Calculations on Si2H6 adsorbed on bare bixbyite Y2O3(111) (coverage 0.52 per nm², intact) with r2SCAN+rVV10 (remark: at best metastable, as a reacted form is lower in r2SCAN+rVV10) yield a shortest bond from adsorbate H to surface Y of 2.34 Å, a shortest bond from adsorbate Si to surface O of 1.69 Å, a largest change in Si-H bond length on adsorption of 0.184 Å and a largest change in Si-Si bond length on adsorption of 0.048 Å.